Calculated properties

We ran hybrid DFT (HSE06) on interstitial C near the interface of SiO2 on the polar faces of 4H-SiC (3.3 Å into the amorphous SiO2 from interface 1, the Si face, (0001), of 4H-SiC against SiO2, bonded to 1 O + 1 Si at charge +2, bonded to 1 O + 2 Si at charge -2) (remark: one site in one model; shallow levels aren't counted; includes a wider rearrangement of the stack) and found that its trap charge state in equilibrium with EF at Ev of 4H-SiC is 2 e and its thermodynamically stable charge state with the Fermi level at the 4H-SiC CBM is -1 e.